{"formula": "Si(100)-(2×1), with one Cl on each dimer atom", "case": "etch step (*Si)2(*SiCl)Si• + HF(g) → (*Si)2(*SiCl)SiF + H(g) (the dangling bond taking F from HF), 1.18 nm² cell", "xc": "r2SCAN+rVV10", "zero-point energy correction to the reaction energy from separated reactants to separated products [eV]": -0.17}
{"formula": "Si0.5Ge0.5(100)-(2×1) with its dimer atoms each bearing one H", "case": "etch step (*Ge)2(*SiH)GeH + H2O2(g) → (*Ge)2GeH(OH) + *SiH(OH) (H2O2 breaking the Ge-Si dimer bond), cell area 1.22 nm²", "xc": "r2SCAN+rVV10", "remark": "one random arrangement of the alloy", "zero-point correction to ΔEr, infinitely separated reactants to product [eV]": 0.06}
{"formula": "α-cristobalite SiO2(101) with 4.9 Q3 silanols (single Si-OH) per nm²", "case": "reaction O-SiH(NMe2)2* → O-SiH(NMeCH2)* + HNMe2 (hydrogen transfer between ligands; following O-H* + SiH(NMe2)3 → O-SiH(NMe2)2* + HNMe2; the grafted Si is bonded to one O of the surface), surface supercell of 1.63 nm²", "xc": "r2SCAN+rVV10", "remark": "other bonds change too", "change in zero-point energy on reaction to the separated products [eV]": -0.08}